First-principles data

When Mg0.5Zn0.5O (alloy) is measured, the band gap is 4.5 eV (film, metastable solid solution).
Q: What does HSE06@PBE give for ZnMgO$_2$ (space group P-4m2) (+1.5% shear strain between [100] and [001])?
A: The theoretical electronic band gap is 3.59 eV.

Q: What does GFN1-xTB (tight binding) give for W$_4$Se$_7$Te (space group P3m1) (+1% biaxial strain in the (0001) plane)?
A: The theoretical electronic band gap is 0.87 eV.

Task: estimate the PBE result for cubic double perovskite WZnSr$_2$O$_6$ (at 4 GPa).
Answer: theoretical electronic band gap 2.88 eV

In experiments on ZnS (sphalerite, F-43m), the band gap is 3.8 eV (p-type).
Q: What does HSE06 give for 15R-ZnS (space group R3m)?
A: The theoretical electronic band gap is 3.50 eV.

Task: estimate the GW (G0W0@PBE) result for Mg2TiGeO6 (space group R3) (-2.4% biaxial strain in the (10-10) plane).
Answer: theoretical electronic band gap 5.35 eV

When Si0.5Ge0.5 (alloy, amorphous) is measured, the optical gap is 1.43 eV (film, hydrogenated a-Si,Ge:H, about 50 at.% Ge, magnetron sputtered, Tauc plot).
Task: estimate the GW (G0W0@PBE) result for zinc-blende SiGe.
Answer: theoretical electronic band gap 1.05 eV

Q: What does PBE+D3(BJ) give for SnZnS$_3$ (space group R-3)?
A: The theoretical electronic band gap is 1.16 eV.

In the lab, unstrained Ga0.25Al0.75As (alloy, F-43m) shows a band gap of 2.0 eV (300 K, indirect, Schottky barrier photoresponse).
Q: What does LDA give for Al$_3$GaAs$_4$ (space group Cm) (+1.5% shear strain between [001] and [010])?
A: The theoretical electronic band gap is 0.97 eV.

Task: estimate the HSE06 result for Be$_3$BaO$_4$ (space group P-62c).
Answer: theoretical electronic band gap 5.80 eV

Q: What does PBEsol give for GaIn$_5$SbPAs$_4$ (space group Pm)?
A: The theoretical electronic band gap is 0.00 eV.

Experiment gives unstrained NaBr (NaCl structure, Fm-3m) a band gap of 7.5 eV.
Q: What does RPBE give for NaBr (space group Fm-3m) (on the lattice of NaCl)?
A: The theoretical electronic band gap is 4.64 eV.

Q: What does PBEsol give for NbTaLi$_2$O$_6$ (space group R-3)?
A: The theoretical electronic band gap is 2.83 eV.

Q: What does HSE06 give for a 2D form of GeSe?
A: The theoretical electronic band gap is 1.25 eV.

Task: estimate the HSE06@PBE result for TaBiPb$_2$O$_6$ (space group Pmm2).
Answer: theoretical electronic band gap 2.31 eV

Task: estimate the PBE0@PBE result for CaCN$_2$ (space group R-3m) (-1% biaxial strain in the (0001) plane).
Answer: theoretical electronic band gap 5.68 eV

Q: What does LDA give for NiCoGeSi (space group P2$_1$) (-1.2% uniaxial strain along [100])?
A: The theoretical electronic band gap is 0.00 eV.

Q: What does HSE06@PBE give for beta-Ge$_3$N$_4$ (space group P6$_3$/m) (+3% biaxial strain in the (0001) plane, other dimensions held)?
A: The theoretical electronic band gap is 2.38 eV.

Q: What does r2SCAN+SOC give for ThSbS (space group P4/nmm) (on the lattice of ThSbSe)?
A: The theoretical electronic band gap is 0.00 eV.

Task: estimate the LDA result for AlCdPtSc (space group F-43m).
Answer: theoretical electronic band gap 0.00 eV

Q: What does SCAN give for AlGaAs$_2$ (space group P3m1)?
A: The theoretical electronic band gap is 1.13 eV.

Q: What does LAK give for Zr$_2$RuN$_3$ (space group P-3m1)?
A: The theoretical electronic band gap is 0.00 eV.

Task: estimate the GLLB-SC result for AlGa$_5$As$_6$ (space group P3m1) (-2.4% biaxial strain in the (0001) plane).
Answer: theoretical electronic band gap 1.39 eV

Experiment gives unstrained HfSiO4 (amorphous) a band gap of 6.0 eV.
Task: estimate the PBE0@PBE result for HfSiO$_4$ (space group F-43m) (on the lattice of GeSiO4).
Answer: theoretical electronic band gap 7.35 eV

Q: What does optB88-vdW give for kalsilite (AlKSiO$_4$) (space group P6$_3$)?
A: The theoretical electronic band gap is 4.50 eV.